First-principles data

Formula; Case; Theory; Remark; Result
RuBr2⁺ formation from gas-phase RuOBr2 (e⁻ + RuOBr2 → RuBr2⁺ + O + 2e⁻); -; ωB97M-V//ωB97X-D3(BJ); "not checked against measurements; a ground state's spin is unsure"; thermochemical onset at 0 K 13.50 eV
α-cristobalite SiO2(101) at a single-silanol coverage of 4.9 groups/nm²; etch step (*O)3Si(NH2) + HCl(g) → (*O)3SiCl + NH3(g) (HCl replacing NH2), A_cell = 1.63 nm²; HSE06-D3(BJ)//r2SCAN+rVV10; not checked against measurements; "energy of reaction for infinitely separated reactants and products -0.22 eV; energy of the adsorbed products relative to the separated reactants -0.44 eV; desorption energy of the gas-phase product 0.21 eV"
gaseous GeMe2(iPr)⁻; singlet, anion of: isopropyldimethylgermanium; ωB97X-D3(BJ); -; "stockholder (Hirshfeld) charge on Ge -0.12 e; net Hirshfeld charge of each methyl (CH3) ligand -0.27 e; q_Hirshfeld(iPr) -0.33 e"
Y-substituted wurtzite GaN (16.7% cation-site substitution); (0001) film, ε_xx = ε_yy = 0%, single SQS cell (Ga40Y8N48); DFT-LDA; not checked against measurements; "static dielectric constant perpendicular to c at fixed strain 10.85; static dielectric constant parallel to c at constant strain, ε_∥^S 12.81"